reaction C2H6* → 2 CH3* on Si-terminated C54-TiSi2(111) / RPBE//rev-vdW-DF2 (remark: the reactant is unbound in this method, so this means little) / reaction barrier measured from the adsorbed reactant: 2.67 eV
Cl atom transfer from adsorbed SiCl2 to the Si-terminated (112) surface of tetragonal MoSi2, leaving SiCl* / r²SCAN+rVV10//rev-vdW-DF2 (remark: the same calculation in rev-vdW-DF2 missed its lab check) / reaction barrier measured from the adsorbed reactant: 0.37 eV / transition-state energy referenced to the vapor-phase reactant: -2.14 eV
ZnCl2* → ZnCl* + Cl* on Rh(111) / optB88-vdW//rev-vdW-DF2 (remark: the same calculation in rev-vdW-DF2 missed its lab check) / reaction barrier measured from the adsorbed reactant: 0.14 eV / transition-state energy referenced to the vapor-phase reactant: -1.76 eV
the reaction MoO2Cl* → MoO2* + Cl* on Mo(321) / optB88-vdW//rev-vdW-DF2 (remark: the same calculation in rev-vdW-DF2 missed its lab check) / reaction barrier measured from the adsorbed reactant: 0.20 eV
reaction Al(N(CH3)3)* → Al* + N(CH3)3* on Al-terminated θ-CuAl2(001) / r²SCAN+rVV10//rev-vdW-DF2 (remark: the same calculation in rev-vdW-DF2 missed its lab check) / reaction barrier measured from the adsorbed reactant: 0.54 eV
surface decomposition of SiCl2I2* to SiCl2I* + I* on the Si termination of TaSi2(10-12) / RPBE//rev-vdW-DF2 (remark: the reactant is unbound in this method, so this means little) / reaction barrier measured from the adsorbed reactant: 0.25 eV
the reaction AlH(CH3)2Cl* → AlH(CH3)Cl* + CH3* on Al/Sc-terminated Al3Sc(111) / optB88-vdW//rev-vdW-DF2 (remark: the same calculation in rev-vdW-DF2 missed its lab check) / reaction barrier measured from the adsorbed reactant: 0.92 eV
AlH* dissociation to Al* and H* on Al-terminated RuAl(100) / rev-vdW-DF2 (remark: this method missed its lab check) / reaction barrier measured from the adsorbed reactant: 0.68 eV
surface decomposition of SiBr3* to SiBr2* + Br* on the Si termination of Mo3Si(110) / RPBE//rev-vdW-DF2 / reaction barrier measured from the adsorbed reactant: 0.22 eV
CH3N(C)CH3* → CH3N(C)CH2* + H* on Ru(0001) / RPBE//rev-vdW-DF2 / reaction barrier measured from the adsorbed reactant: 1.02 eV
reaction Ti(NH3)CpCl3* → Ti(NH3)CpCl2* + Cl* on N/Ti-terminated TiN(100) / optB88-vdW//rev-vdW-DF2 (remark: the same calculation in rev-vdW-DF2 missed its lab check) / reaction barrier measured from the adsorbed reactant: 0.54 eV
CH3CNCH3* → CH3NCCH2* + H* on the Sc/Si-terminated ScSi(010) surface (lattice constants c < a < b) / optB88-vdW//rev-vdW-DF2 (remark: the same calculation in rev-vdW-DF2 missed its lab check; the program warned about an electronic state) / reaction barrier measured from the adsorbed reactant: 0.76 eV
CH2CH* dissociation to CH2C* + H* on the IrAl(110) surface exposing both Al and Ir / RPBE//rev-vdW-DF2 / reaction barrier measured from the adsorbed reactant: 0.67 eV
the reaction Cu(CH3C(O)CHC(CH2)O)(P(CH3)3)* → Cu(P(CH3)3)* + CH3C(O)CHC(CH2)O* on Cu(111) / rev-vdW-DF2 (remark: this method missed its lab check; the top lies below the separated reactants or products) / reaction barrier measured from the adsorbed reactant: 0.37 eV
the reaction Ta(N(CH3)2)5* → Ta(CH3NCH2)(N(CH3)2)4* + H* on Al-terminated Al3Ta(110) / r²SCAN+rVV10//rev-vdW-DF2 (remark: the same calculation in rev-vdW-DF2 missed its lab check; the barrier may be too low, as DFT didn't follow the whole path) / reaction barrier measured from the adsorbed reactant: 1.19 eV / transition-state energy referenced to the vapor-phase reactant: 0.31 eV
the reaction Al(CH3CH(CH2)CH3)2(Cp)* → Al(CH3CH(CH2)CH3)2* + (Cp)* on Al-terminated Al3Ti(110) / rev-vdW-DF2 (remark: this method missed its lab check) / reaction barrier measured from the adsorbed reactant: 0.21 eV / transition-state energy referenced to the vapor-phase reactant: -0.66 eV
Al(C2H5)3Br(ads) → Al(C2H5)3(ads) + Br(ads) on Al-terminated γ-TiAl(110) / rev-vdW-DF2 (remark: this method missed its lab check) / reaction barrier measured from the adsorbed reactant: 0.43 eV
the reaction Ta(CH3O)2(NH3)* → Ta(CH3O)2* + NH3* on N-terminated ε-TaN(10-11) / RPBE//rev-vdW-DF2 (remark: the barrier may be too low, as DFT didn't follow the whole path) / reaction barrier measured from the adsorbed reactant: 0.44 eV
HN(CH3)2(ads) → CH3NHCH2(ads) + H(ads) on Ni-terminated δ-Ni2Si(100) (axes b < a < c) / r²SCAN+rVV10//rev-vdW-DF2 (remark: the same calculation in rev-vdW-DF2 missed its lab check) / reaction barrier measured from the adsorbed reactant: 1.01 eV / transition-state energy referenced to the vapor-phase reactant: -0.68 eV
elementary step RhH(PF3)2* → Rh(PF3)2* + H* on the Si-terminated (011) surface of MnP-type RhSi (axes b < a < c) / rev-vdW-DF2 (remark: this method missed its lab check) / reaction barrier measured from the adsorbed reactant: 0.39 eV
surface step SiI2OH(ads) → SiI2(ads) + OH(ads) on CsCl-structured RuSi(110) with mixed Ru/Si termination / rev-vdW-DF2 (remark: this method missed its lab check) / reaction barrier measured from the adsorbed reactant: 1.24 eV
the reaction (CH3)3CNH* → (CH3)3CN* + H* on W(110) / rev-vdW-DF2 (remark: this method missed its lab check) / reaction barrier measured from the adsorbed reactant: 0.29 eV
cyclo[C(CH2CH3)CH2CH2CH2CH]_ads → cyclo[C(CH2CH3)CH2CH2CHCH]_ads + H_ads at the iridium (111) surface / RPBE//rev-vdW-DF2 (remark: the reactant is unbound in this method, so this means little) / reaction barrier measured from the adsorbed reactant: 0.52 eV
scission of surface-bound CH3CH(CH)NC(CH3)NCH(CH3)CH3 into surface-bound CH3CH(CH3)NC(CH3)N and CH3CHCH on the Al/Co termination of CoAl(110) / rev-vdW-DF2 (remark: this method missed its lab check; the program warned about an electronic state) / reaction barrier measured from the adsorbed reactant: 0.83 eV